crystal; symmetry; case; functional; remark; result; measured
In2GaSb3; No. 156; substitutional B on the Ga site (site 1 of 2), 1 in 8; r2SCAN+SOC; -; substitutional energy 2.52 eV; -
RaCd2P2; No. 139; neutral P monovacancy, 25-atom cell; LC-ωPBE; doubtful; "net μ_spin per cell 0.250 μB; highest spin magnetic moment among all atomic sites 0.011 μB"; -
Mn2Pd6Ag(100); No. 12; 16.4 Å film; r²SCAN; not the ground state; work function Φ 4.33 eV; -
NiAgAl2(110); No. 123; 6.1 Å film; r²SCAN; -; work function Φ 4.61 eV; -
Hg4Si3GeS4; No. 8; -; PBEsol; -; mean bond length at the Si site for 3-fold coordination 2.329 angstrom; -
LiCa2AgCl6; No. 146; neutral Ca monovacancy (site 2 of 2), 30-atom cell; PBEsol; doubtful; net μ_spin per cell 1.912 μB; -
Ni3AuSn2Sb; No. 1; -; BLYP; -; DOS near EF (about ±0.4 eV) 0.485 states/eV per atom; -
WNi2Ru2; C2/m; -; PBEsol; -; calculated energy band gap 0.00 eV; -
LaAgAsF; -; (100)-oriented slab, about 8 Å thick (on the ordered crystal's own axes); HSE06; -; calculated lowest direct bandgap 0.315 eV; -
L12 Ni3Ge; Pm-3m; Si substituting for Ge, 1 in 8; r²SCAN; -; substitutional energy -0.74 eV; -
Mg2Ir3Sb; No. 164; -; PBEsol; -; "polycrystalline shear modulus in the Voigt-Reuss-Hill approximation 58.62 GPa; Hill Young's modulus EH 158.8 GPa; elastic tensor component C11 293.6 GPa; elastic tensor component C12 133.8 GPa; elastic tensor component C13 112.5 GPa; elastic tensor component C33 336.7 GPa"; -
Au(311); No. 229; 9.3 Å film; r2SCAN+SOC; -; work function Φ 5.23 eV; Au (phase not stated): work function = 5.1 eV (clean surface in vacuum)